DFT results

Crystal, System, Functional, Remark, "Cl-Cl distance at the transition state, a bond that the reaction breaks [Å]", Lower bound on the imaginary frequency of the first-order saddle point [cm⁻¹]
silicon (100)-(2×1) with a single chlorine on each dimer atom, "etch step Cl2(g) → Cl (held as an anion, near the surface but with no covalent bond to it) + Cl (on a further Si and a further Si), with the surface's Si-Si parted (the first reaction of Cl2 near the Si-Si back bond of (*Si)SiCl3; once the site has reacted with 2 Cl2; Ge in place of one of the site's Si neighbours), 1.18 nm² cell", r2SCAN+rVV10, includes the strain of a crowded layer, 2.16, 126